Computed values

Ac2SiBr2, 2D form by r2SCAN → ionization energy 4.75 eV
SnGeS2Se2 (P21/m), sheet, 3 layers by rev-vdW-DF2 (remark: doubtful) → ionization energy 6.22 eV
Hf2TiS4Se2, 2D form by TPSS → ionization energy 5.87 eV
Mg2CdS2Se (Cmc21), (100) surface, 18.5 Å film by HSE06 → ionization energy 6.78 eV
FeIn2Se4 (I-42m), (101) surface, 15.4 Å film by r2SCAN+rVV10 → ionization energy 5.22 eV
AuAlS2 (P42/m), (101) surface, 4.2 Å film by r2SCAN → ionization energy 5.90 eV
hafnium zirconium selenide Hf3Zr2Se10, 2D form by PBEsol → ionization energy 5.47 eV
In2AlPAs2 (P-3m1), (10-10) surface, 6.7 Å film by mTASK → ionization energy 4.18 eV
LuTlPo2 (#166), (11-20) surface plane, 4.4 Å thick by r2SCAN → ionization energy 5.37 eV
potassium lithium copper bromide KLiCu2Br4 (#23), (001) surface plane, 12.5 Å thick by HSE06 → ionization energy 6.35 eV
CsTlZn2Sb2 (P-3m1), (11-20) surface, 4.5 Å film by HSE06 → ionization energy 4.03 eV
ZrS2Br2, Cl substituting for Br in a sheet, 6.25% Cl by WC (remark: doubtful: the result may have an error that comes from the set-up or the analysis) → ionization energy 6.08 eV
MgCd2S2Se (#44), (100) surface plane, 8.3 Å thick by PBEsol → ionization energy 6.13 eV
SrHOBr (#12), (010) surface plane, 4.2 Å thick by r2SCAN+D3(BJ) → ionization energy 6.38 eV
SnBiSbTe4, sheet by LDA → ionization energy 5.20 eV
Cd3Zn2SeTe4 (#44), (100) surface plane, 8.8 Å thick by WC → ionization energy 5.19 eV
hexagonal LaBr3, (0001) surface plane, 11.1 Å thick by LDA → ionization energy 6.81 eV
potassium lithium zinc telluride KLiZnTe2 (#119), (100) surface plane, 17.3 Å thick by HSEsol → ionization energy 4.93 eV
magnesium zinc selenide MgZnSe2 (#33), (010) surface plane, 8.2 Å thick by PBEsol → ionization energy 6.11 eV
cesium telluride Cs2Te3 (#71), (100) surface plane, 8.8 Å thick by TASK → ionization energy 3.22 eV
ZrI2, neutral Zr vacancy in a sheet, 36-atom cell by HSE06 (remark: doubtful: the run may have ended in a false, metastable or unconverged electronic or spin state) → ionization energy 4.42 eV
CoFCl (#11), 2D form, layer count 1 by rVV10 → ionization energy 6.37 eV
rubidium tin chloride RbSnCl3 (#11), (100) surface plane, 10.9 Å thick by PBEsol+D3(BJ) → ionization energy 5.98 eV
GaAl4N5 (I4/m), (110) surface, 4.6 Å film by vdW-DF3-opt2 → ionization energy 5.39 eV
MgAg2SiSSe3 (#8), (010) surface plane, 12.2 Å thick by PBEsol → ionization energy 5.75 eV
β-Sr2GeN2, (110) surface plane, 9.7 Å thick by r2SCAN → ionization energy 2.70 eV
Pb4O2SBr2 (C2/m), (010) surface, 8.1 Å film by HISS → ionization energy 5.88 eV
NbOBr2, 2D form by HISS+SOC → ionization energy 6.74 eV
barium silver hafnium selenide BaAg2HfSe4 (#23), (001) surface plane, 12.8 Å thick by HSE06 → ionization energy 5.54 eV
KCaSbI6 (#149), (11-20) surface plane, 11.8 Å thick by AM05 → ionization energy 5.93 eV
ScAlO3 perovskite (Pnma), (100) surface, 5.2 Å film by r2SCAN → ionization energy 6.16 eV
In3Ga2As4Sb (#8), (010) surface plane, 4.2 Å thick by vdW-DF3-opt2 → ionization energy 5.21 eV